We ran LDA+SOC on the (001) face of VO (vanadium monoxide) [P4/nmm] (17.9 Å film) (remark: doubtful: it includes the strain energy of another functional's geometry) and found that its E_surf is 0.40 J m-2.

We ran HSEsol on a (110)-oriented Co1 Ni1 Pt2 surface [Pmm2] (4.3 Å film) (remark: doubtful: it includes the strain energy of another functional's geometry) and found that its E_surf is 1.83 J m-2.

When a (10-10)-oriented Sb2 Se6 Sn3 surface [P-31m] (12.1 Å film) is calculated with PET-MAD-S 1.6 (machine-learned potential) (remark: doubtful: the cell's symmetry or starting geometry may have kept it from a lower structure), the E_surf is 0.42 J m-2.

We ran r2SCAN on a (11-20)-oriented ordered Mg0.4Cd0.6S0.2Se0.8 surface [R3m] (8.4 Å film) and found that its E_surf is 0.42 J m-2.

We ran HSE06 on a (0001)-oriented Pd2 Sn3 surface [P6_3/mmc] (19.5 Å film) (remark: doubtful: it includes the strain energy of another functional's geometry) and found that its E_surf is 0.92 J m-2.

When the (001) face of Ni2B (dinickel boride) [Pnma] (9.3 Å film) is calculated with HSE06 (remark: doubtful: it includes the strain energy of another functional's geometry), the E_surf is 2.13 J m-2.

When a (100)-oriented Pt1 Ta8 surface [I4/mmm] (19.2 Å film) is calculated with PET-OMat-S (machine-learned potential), the E_surf is 2.99 J m-2.

We ran PBEsol on a (100)-oriented Mg3 Si2 surface [P4_32_12] (7.8 Å film) and found that its E_surf is 0.79 J m-2.

When a (11-20)-oriented Co1 Mo2 Ni1 Si2 surface [R3m] (7.7 Å film) is calculated with LDA (remark: doubtful: it includes the strain energy of another functional's geometry), the E_surf is 2.29 J m-2.

When a (10-11)-oriented Au3 In3 Sb1 surface [R-3] (13.2 Å film) is calculated with MACE-MPA-0 (machine-learned potential), the E_surf is 0.42 J m-2.

When a (010)-oriented Ag3 Al2 Zn3 surface [C2/m] (9.1 Å film) is calculated with MACE-MPA-0 (machine-learned potential), the E_surf is 0.66 J m-2.

We ran PET-OMAD-S (machine-learned potential) on a (10-11)-oriented Al2 Sc1 Si2 surface [P-3m1] (9.3 Å film) and found that its E_surf is 0.95 J m-2.

We ran HSE06 on a (010)-oriented Mo1 Ti4 surface [P2_1/m] (6.5 Å film) (remark: doubtful: it includes the strain energy of another functional's geometry) and found that its E_surf is 2.22 J m-2.

When the (100) surface of HgS [Pmmn] (4.2 Å film) is calculated with r2SCAN, the E_surf is 0.17 J m-2.

We ran HSE06 on the (100) surface of SrRuAgP [P4/nmm] (7.9 Å film) (remark: doubtful: it includes the strain energy of another functional's geometry) and found that its E_surf is 1.17 J m-2.

When a (001)-oriented Ca1 Ge2 Pd4 surface [P4_2/mnm] (9.6 Å film) is calculated with PET-OMat-S (machine-learned potential), the E_surf is 1.18 J m-2.

When a (010)-oriented S2 Sc6 Se3 Si1 surface [C2/m] (16.8 Å film) is calculated with PBEsol, the E_surf is 1.08 J m-2.

We ran HSE06 on a (100)-oriented In1 N6 Sc2 Y3 surface [C2/m] (5.0 Å film) (remark: doubtful: it includes the strain energy of another functional's geometry) and found that its E_surf is 2.97 J m-2.

We ran HSE06 on a (010)-oriented ordered Hg0.25Zn0.75S0.25Se0.75 surface [Cm] (10.0 Å film) and found that its E_surf is 0.30 J m-2.

When the (010) surface of LaPdGa2Si [Imm2] (12.6 Å film) is calculated with r2SCAN, the E_surf is 1.17 J m-2.

We ran LDA on the (001) surface of YIrGa [Pnma] (3.8 Å film) (remark: doubtful: it includes the strain energy of another functional's geometry) and found that its E_surf is 1.66 J m-2.

When a (10-11)-oriented Br6 Ca2 Pb1 surface [P-31m] (9.0 Å film) is calculated with HSE06, the E_surf is 0.15 J m-2.

We ran GAM on the (11-20) surface of BaCaAg2Zn2 [P-3m1] (7.0 Å film) (remark: doubtful: it includes the strain energy of another functional's geometry) and found that its E_surf is 0.54 J m-2.

We ran r2SCAN+SOC on a (111)-oriented Sn1 Zr3 surface [Pm-3m] (12.7 Å film) (remark: doubtful: it includes the strain energy of another functional's geometry) and found that its E_surf is 1.46 J m-2.